First-principles data

With DFT (PBEsol), we obtain for Ir4Nb5Rh [P4/mmm] a K_0 of 272 GPa. Calculations on the (100) surface of Ni2Ge3O8 [C2/m] (4.7 Å film) with HSE06 hybrid DFT yield a largest local spin magnetic moment μ_spin of 1.652 μB. Calculations on CoMoSi [Pnma] with HSE06 hybrid DFT yield a D(E) averaged from about 0.4 eV below to about 0.4 eV above E_F of 0.497 states/eV per atom. With DFT (PBEsol), we obtain for a neutral Zn-on-Cd antisite (site 2 of 2) in Cd2ZnS3 [Pmn21] (24-atom cell, from the pure elements) a formation enthalpy of -0.3 eV. Calculations on ordered CsPbI0.5Br2.5 [Cm] with rSCAN yield a theoretical bandgap energy of 3.0 eV. In experiments on undoped AgInTe2 (chalcopyrite, I-42d), the band gap is 0.96 eV. Calculations on Lu substituting for In in AgInTe2 [I-42d] (1 in 8) with DSH yield a theoretical largest gap near E_F of 1.424 eV and a theoretical occupied-unoccupied gap of 1.424 eV. Calculations on a neutral native chlorine interstitial (Cl_{i}) in argyrodite ClLi6O5P (supercell of 52 atoms) with PBEsol+D3 yield a total spin magnetic moment of the cell of 1 μB and a largest local spin magnetic moment μ_spin of 0.377 μB. With r2SCAN meta-GGA, we obtain for a (11-20) film of Mg2Pd3Sb (about 9 Å thick (on the ordered crystal's own axes)) a theoretical bandgap energy of 0.0 eV. Experimentally, NiTi (austenite, Pm-3m) has a band gap of 0 eV (metallic, no gap). With mBEEF, we obtain for NiTi [Pnma] a theoretical bandgap energy of 0.0 eV. With DFT (PBEsol), we obtain for selenium-site sulfur (S_{Se}) in chalcopyrite silver indium selenide (1-in-20 replacement) a theoretical occupied-unoccupied gap of 0.000 eV. With HSE06 hybrid DFT, we obtain for a neutral palladium vacancy (V_{Pd}) (site 1 of 5) in AuPd14Zr [P4/mmm] (supercell of 32 atoms) a D(E) averaged from about 0.4 eV below to about 0.4 eV above E_F of 0.775 states/eV per atom. Calculations on the (11-20) surface of ZnInAsSe [R3m] (16.7 Å film) with HISS yield an electron affinity of 4.0 eV. With HSEsol, we obtain for a sheet of GeI2 [P63mc] (1 layer) an electron affinity of 3.6 eV. Calculations on carbon-site sulfur (S_{C}) in AlCNb2 MAX phase [P63/mmc] (1-in-8 replacement) with SOGGA11 (remark: doubtful: it includes the strain energy of another functional's geometry) yield an energy of substitution of 1.5 eV. With r2SCAN meta-GGA, we obtain for CoFe2Ni4Pt7 [P4mm] a formation energy from the elements of -0.2 eV atom⁻¹. With DFT (PBEsol), we obtain for the (100) facet of CaHfO8V2 [I-4m2] (7.0 Å thick film) a theoretical bandgap energy of 2.8 eV.